{"compound": "anatase-phase TiO2 with 1 Zn substituted for Ti and 1 O atom removed in a cell of 8 formula units", "system": "energetically preferred among the configurations studied, no residual stress, space group No. 8 (Cm), a ≤ b (ideal anatase host axes), monodomain at 0 K with strain held fixed", "method": "r²SCAN+rVV10 with PBEsol's Born charges and ε∞", "remark": "this method missed its lab check; the field probably drives it into or near another form; the cell is polar, so this may be a frozen ferroelectric's response", "b-axis relative permittivity between −1 and +1 MV/cm": 70.6, "polarisation response to a 1 MV/cm field along b, in the less polarisable sense [μC cm⁻²]": 3.66, "charged energy density for a b-axis field of 1 MV/cm with the dielectrically stiffer polarity [J/cm³]": 1.70, "change in polarization on applying 1 MV/cm along the softer of the ±b directions [μC cm⁻²]": 8.66, "energy storage density at 1 MV/cm along b, in the softer direction [J/cm³]": 4.77}
{"compound": "rutile TiO2 with 1 Al for Ti and 1 V for Ti in 8 formula units", "system": "lowest arrangement found, stress-free, space group P1, the ideal rutile cell's axes a ≤ b, single domain at 0 K and fixed strain", "method": "DFT-LDA", "remark": "the same calculation in r2SCAN+rVV10 missed its lab check; the cell is polar, so this may be a frozen ferroelectric's response; undoped rutile TiO2 comes out much too soft", "dielectric constant along c between fields of ±1 MV/cm": 68.0, "induced polarization at 1 MV/cm in the stiffer direction along the c axis [μC cm⁻²]": 5.89, "stored energy per unit volume at 1 MV/cm applied along c in the stiffer sense [J/cm³]": 2.92, "field-induced polarisation along c at 1 MV/cm, softer sense [μC cm⁻²]": 5.97, "ESD at 1 MV/cm (along c, softer polarity) [J/cm³]": 2.97}
{"compound": "Sr3Ti2O7 in the Ruddlesden-Popper structure with 1 substitutional Hf on the Ti sublattice per 2-formula-unit cell", "system": "stress-free, space group C2, the ideal Ruddlesden-Popper cell's axes a ≤ b, single domain at 0 K and fixed strain", "method": "r²SCAN+rVV10 with PBEsol's Born charges and ε∞", "remark": "this method missed its lab check; the cell is polar, so this may be a frozen ferroelectric's response", "b-axis relative permittivity between −1 and +1 MV/cm": 99.1, "b-axis polarization induced by an electric field of 1 MV/cm [μC cm⁻²]": 8.69, "energy storage density at 1 MV/cm along b [J/cm³]": 3.58}
{"compound": "(110)-oriented rock-salt SrO/BaO superlattice", "system": "2 and 1 cation planes in turn, stress-free, space group Immm, pseudocubic axes a ≤ b, single domain at 0 K and fixed strain", "method": "GGA-PBEsol", "remark": "not checked against measurements", "dielectric constant perpendicular to the layers from a finite difference between ±1 MV/cm": 29.5, "dielectric polarisation induced along the layer normal by a 1 MV cm⁻¹ field [μC cm⁻²]": 2.52, "energy-storage density W at E = 1 MV/cm (E ⊥ layers) [J/cm³]": 1.26}